## first intermediate in the aqueous cleavage of the Si-N bond of Si(OSiH3)2(NH2)-NHSiH3 (a cluster model of silicon oxynitride) by HF2⁻ with NH4⁺, 3 further explicit waters, etchant at 1 mol/L, its parts already together, associative path; at this point: adduct
B3LYP-D4/C-PCM results
Si–N distance to the leaving group: 1.731 angstrom
new-bond length d(Si–F): 1.740 angstrom
∠(new ligand–central atom–leaving group): 90 degrees

## intermediate no. 3 in the aqueous NH$_3$ reaction that cleaves the Si-O bond of Si(OSiH$_3$)$_3$-OH, a SiO$_2$ cluster model, 3 further explicit waters, etchant at 1 mol/L, associative path; at this point: adduct
B3LYP-D4/C-PCM results
remark: a structure keeps a stray imaginary mode
new-bond length d(Si–N): 1.733 angstrom

## first intermediate in the aqueous cleavage of the Si-N bond of Si(NHSiH3)(NH2)2-NH2 (a cluster model of silicon nitride) by OH⁻ with N(CH3)4⁺, 3 further explicit waters, etchant at 1 mol/L, its parts already together, associative path; at this point: adduct
B3LYP-D4/C-PCM results
Si–N distance to the leaving group: 1.749 angstrom
new-bond length d(Si–O): 1.848 angstrom
∠(new ligand–central atom–leaving group): 89 degrees

## sixth intermediate in the aqueous cleavage of the Si-N bond of Si(NH2)2(OH)-NH2 (a cluster model of silicon nitride) by HF with H3PO4, 3 further explicit waters, etchant at 1 mol/L, its parts already together, associative path; at this point: adduct
B3LYP-D4/C-PCM results
Si–N distance to the leaving group: 1.942 angstrom
new-bond length d(Si–F): 1.708 angstrom
∠(new ligand–central atom–leaving group): 87 degrees